[DFT (PBEsol)] Pt1 Sn1 Ta6 in #200 (remark: without LO-TO splitting): highest Γ-point phonon frequency = 209 cm⁻¹
[DFT (PBEsol)] Al4 Ge2 La3 in #189 (remark: without LO-TO splitting): highest Γ-point phonon frequency = 287 cm⁻¹
[LC-ωPBE] H6 Ir1 Pb1 Rb1 in #216 (remark: without LO-TO splitting): highest Γ-point phonon frequency = 2061 cm⁻¹
[hybrid DFT (HSE06)] Heusler MnCo2Si in Fm-3m, -1% biaxial strain in the (001) plane (remark: without LO-TO splitting): highest Γ-point phonon frequency = 324 cm⁻¹